Computed values

| compound | symmetry | case | method | remark | result | expt. |
|---|---|---|---|---|---|---|
| GeSiCSn | Cm | In substituting for Ge (site 1 of 3), on 1 of 6 sublattice sites | GGA-PBEsol | - | D(E) averaged from about 0.4 eV below to about 0.4 eV above EF 0.138 states/eV per atom | - |
| ScTaGa | P4/nmm | - | rev-vdW-DF2 | - | D(E) averaged from about 0.2 eV below to about 0.2 eV above EF 0.556 states/eV per atom | - |
| CsLiHgF6 | P312 | - | MS1 | doubtful: the cells may differ in a second way, such as a distortion that only some of them made, so their differences needn't come from the stated change | D(E) averaged from about 0.4 eV below to about 0.4 eV above EF 0.603 states/eV per atom | - |
| MgTiNb2O8 | C2 | neutral vacancy on the O sublattice (site 4 of 4), 24 atoms per supercell, pure elements as reference | vdW-DF2 | - | formation enthalpy 5.33 eV | - |
| BaSi6 | Cmcm | - | HSE | - | D(E) averaged from about 0.4 eV below to about 0.4 eV above EF 0.236 states/eV per atom | - |
| Zr3Co2Cu3 | P31m | - | r²SCAN+rVV10 | - | D(E) averaged from about 0.4 eV below to about 0.4 eV above EF 0.782 states/eV per atom | - |
| Y4C2Te | P2_1/m | neutral vacancy on the Y sublattice (14-fold site), 28-atom supercell | HSE | - | D(E) averaged from about 0.4 eV below to about 0.4 eV above EF 0.341 states/eV per atom | - |
| CoGaGe | F-43m | - | PET-OMat-S (machine-learned potential) | - | G_Hill 37.35 GPa; Hill-averaged Young's modulus 100.9 GPa; single-crystal elastic constant C11 155.9 GPa; single-crystal elastic constant C12 91.36 GPa; single-crystal elastic constant C44 41.16 GPa; νH 0.351 | - |
| Ta3V2N5 | P-6m2 | neutral vacancy on the Ta sublattice (site 1 of 2), 40 atoms per supercell, pure elements as reference | GGA-PBEsol | - | formation enthalpy 3.81 eV | - |
| PbPoMnO6 | P312 | neutral vacancy on the O sublattice, 27-atom supercell | GGA-PBEsol | - | net magnetic moment of the simulation cell (spin only) 6.999 μB; maximum atom-resolved spin moment 2.554 μB | - |
| Ni5AlAs | P4/mmm | - | TASK | - | D(E) averaged from about 0.4 eV below to about 0.4 eV above EF 0.326 states/eV per atom | - |
| ordered Cs1.5K0.5H2SSe | P1 | - | r²SCAN | - | energy at which optical absorption first reaches 10 per micrometre 4.231 eV; reflectance at 589 nm 8.148 %; refractive index at a wavelength of 589 nm 1.799; k (589 nm) 0.000; refractive index at a wavelength of 193 nm 1.880; k (193 nm) 0.530 | - |
| LaGaTeSe | Pm | - | HSE | - | calculated electronic band gap 1.90 eV | - |
| Sn2Te3 | R-3m | sheet, 2 layers | LDA | - | calculated electronic band gap 0.00 eV | - |
| ScRh6Ga5 | Cmmm | - | r²SCAN+SOC | - | mean atomic volume 13.9 Å^3/atom | - |
| InAl2P2As | Cm | (010) slab, 8.0 Å slab | GGA-PBEsol | - | specific surface energy 0.81 J m⁻² | - |
| Mg6VFeO8 | P4/mmm | neutral vanadium-on-Mg antisite defect (site 1 of 3), 32-atom supercell | r²SCAN | - | net magnetic moment of the simulation cell (spin only) 16.45 μB; maximum atom-resolved spin moment 3.458 μB | - |
| orthorhombic Cu2GeSe3 | Imm2 | Bi substituting for Se (next to 3 Cu and 1 Ge), 1 in 15 | optB88-vdW | doubtful: it includes the strain energy of another functional's geometry | energy of substitution 1.44 eV | - |
| ordered HfS1.5Se0.5 | Pm | - | r²SCAN+D3(BJ) | doubtful: two programs disagree under rVV10 | hole conductivity effective mass (directional harmonic mean) 0.364 m0 | - |
| chalcopyrite ZnGeSb2 | - | - | HISS | - | mean atomic volume 28.1 Å^3/atom | - |
| Li7TaO6 | R3 | Ir substituting for Ta, 1 in 4 | GGA-PBEsol | - | net magnetic moment of the simulation cell (spin only) 2 μB; maximum atom-resolved spin moment 0.926 μB | - |
| FeCo2 | C2/m | (001) slab, 15.8 Å slab | HISS | - | electron work function 3.61 eV | - |
| Ba3NiO4 | R-3c | - | EV93 | - | maximum atom-resolved spin moment 1.312 μB | - |
| La6In2N | Fm-3m | (111) surface, 5.8 Å film | HSE | - | electron work function 2.94 eV | - |
| wolframite-type ScTaO4 | P2/c | - | HLE17 | - | calculated largest energy gap near the Fermi level 4.035 eV; calculated HOMO-LUMO gap 4.035 eV | - |
| Y2NiF8 | C2/m | (001) slab, 8.6 Å slab | HSE | - | ionisation energy 7.85 eV | - |
| La4PdPSeS | P2/m | - | MS1 | - | D(E) averaged from about 0.4 eV below to about 0.4 eV above EF 0.653 states/eV per atom; alloy formation enthalpy from the P2/m parent compounds La4PdPS2 and La4PdPSe2 3.134 meV atom⁻¹ | - |
| anatase TiO2 | I41/amd | Zn substituting for Ti, 1 in 10 | HSE | - | energy of substitution 10.94 eV | - |
| Sc3ZnN | Cmcm | (110) slab, 9.4 Å slab | r²SCAN | - | electron work function 3.02 eV | - |
| La4AlInO | I4mm | - | HSE | - | longitudinal sound speed in the polycrystalline material 4.000 km/s; S-wave velocity of the polycrystalline material 2.212 km/s; Debye temperature ΘD from the average sound velocity 236.7 K | - |
| Zr4GaSnC2 | P-6m2 | (11-20) slab, 6.6 Å slab | r²SCAN | - | mean distance to the closest neighbouring atom 2.320 Å; slab thickness between the outermost nuclei 4.993 Å; shortest interatomic contact 2.143 Å | - |
| trigonal LiNbO3 | - | Ru substituting for Li, 12.5% Ru substitution | N12 | - | calculated largest energy gap near the Fermi level 1.583 eV; calculated HOMO-LUMO gap 0.000 eV | undoped LiNbO3 (R3c): band gap = 4.0 eV (approximate value) |